According to r2SCAN+rVV10, a top Sr atom (originally bonded to 7 F) carrying 1 NMe2 (the surface has 1 F fewer) on SrF₂ surface with (111) orientation (surface area of 1.29 nm² per cell) has a Bader charge on Sr of 1.69 e, a summed ligand Bader charge of -0.81 e, an outward atomic displacement of Sr of 0.04 Å, a minimum Sr-surface bond length of 2.48 Å and a remaining back-bond count of the Sr atom to the surface of 6.
At the r²SCAN level, a strontium-for-aluminum substitution (Sr_Al) in luzonite Ga₃AlAs₄ [P4̄3m] (alloy with an ordered atomic arrangement) shows a Bader charge on Sr for defect charge state q = 0 of 1.40 e and a Bader charge on Sr for defect charge state q = -1 of 1.38 e.